Simulation summary

trigonal GeSi2 (P-3m1)
functional: HSE06
theoretical E_g (direct): 1.794 eV

rhombohedral AsSbSTe2 (R3m), pressure: 1 GPa
functional: r2SCAN+rVV10
theoretical E_g (direct): 0.523 eV

trigonal Cd2ZnTe3 (P3m1)
functional: LDA
theoretical E_g (direct): 0.344 eV

trigonal Al2PAs (P3m1), ε_biax = +2% in the (0001) plane
functional: GW (G0W0@PBEsol)
theoretical E_g (direct): 2.695 eV

hexagonal Y2InGaO6 (P-6m2), pressure: 8 GPa
functional: PBEsol
theoretical E_g (direct): 2.947 eV

Ca4CSeI2 (C2/m)
functional: PBE
theoretical E_g (direct): 0.976 eV

monoclinic HfZr2TiO8 (Pm), strained +2.4% in shear between [010] and [100]
functional: HSE06
theoretical E_g (direct): 3.965 eV

rhombohedral Mg2PBr (R3m)
functional: r2SCAN+rVV10
theoretical E_g (direct): 0.766 eV